Simulation summary

Co1 La6 Zn2 in P-62m by r²SCAN -> density of states within about 0.4 eV of the Fermi energy 1.154 states/eV per atom
Cs1 Li2 Sb1 in Pmmn by PBEsol -> minimum optical phonon frequency ω_min at the Γ point (imaginary modes negative) 32.81 cm^-1
ordered In0.25Ga0.75As in Pmm2, germanium-on-indium substitution, 1 out of 4 by r²SCAN -> lattice parameter along the a axis 4.069 Å, unit-cell parameter b 8.166 Å, unit-cell parameter c 5.782 Å, average distance from the dopant site to its 4 nearest neighbors 2.518 Å, change in cell volume per atom -0.315 %
C3 Hf1 Ta1 V1 in I4mm, (110) slab, 8.8 Å thick film by r2SCAN+D3(BJ) -> WF 3.53 eV